Computed values

DFT-HSE06 predicts that the Fe_Ga–In_Ga pair in wurtzite GaN (charge 0, spin 5/2, about Cs symmetry, nucleus: Fe with 4 N at 1.95 to 1.98 Å, part of the defect and with the most spin) (remark: transition-metal guests' couplings missed their lab check; the orbital term is left out, and may be large) has a principal ⁵⁷Fe hyperfine value (smallest in size) of -15.3 MHz, a principal ⁵⁷Fe hyperfine value (middle in size) of -15.4 MHz, a principal ⁵⁷Fe hyperfine value (largest in size) of -15.6 MHz and a core-polarization part of the isotropic ⁵⁷Fe hyperfine coupling of -27.3 MHz.